Computed values

Sr₂Cu₃AuSb₄ (space group P4̄m2, #115) | DFT (r2SCAN) | resistivity–mean free path product along the worst axis 56.6 ×10⁻¹⁶ Ω m²
Sr₃Ge₅ (space group Cmcm, #63) | DFT (r2SCAN) | resistivity–mean free path product along the worst axis 39.4 ×10⁻¹⁶ Ω m²
V₂WIr₃ (space group P4/mmm, #123) | DFT (r2SCAN) | resistivity–mean free path product along the worst axis 10.7 ×10⁻¹⁶ Ω m²
ScPt₆Al (space group P4/mmm, #123) | DFT (r2SCAN) | resistivity–mean free path product along the worst axis 12.0 ×10⁻¹⁶ Ω m²
V5Fe6Ni (space group Immm) | DFT (r2SCAN) | resistivity–mean free path product along the worst axis 18.0 ×10⁻¹⁶ Ω m² | spin polarisation of the current 32 %
FeNi2 (space group C2/m) | DFT (r2SCAN) | resistivity–mean free path product along the worst axis 10.8 ×10⁻¹⁶ Ω m² | spin polarisation of the current 83 %
Ca4InGa (space group C2/c) | DFT (r2SCAN) | resistivity–mean free path product along the worst axis 97.4 ×10⁻¹⁶ Ω m² | spin polarisation of the current -9 %
Sc3Ni4Ge4 (space group Immm) | DFT (r2SCAN) | resistivity–mean free path product along the worst axis 34.7 ×10⁻¹⁶ Ω m²
Y₂Rh₃IrSi₄ (space group P4̄m2, #115) | DFT (r2SCAN) | resistivity–mean free path product along the worst axis 24.7 ×10⁻¹⁶ Ω m²
AuIn₂S (space group R3̄m, #166) | DFT (r2SCAN) | resistivity–mean free path product along the worst axis 17.8 ×10⁻¹⁶ Ω m²
Sc₂CoB₆ (space group Pbam, #55) | DFT (r2SCAN) | resistivity–mean free path product along the worst axis 39.1 ×10⁻¹⁶ Ω m² | spin polarisation of the current 46 %
Y3NiIn3Ga2 (space group P-62m) | DFT (r2SCAN) | resistivity–mean free path product along the worst axis 38.0 ×10⁻¹⁶ Ω m²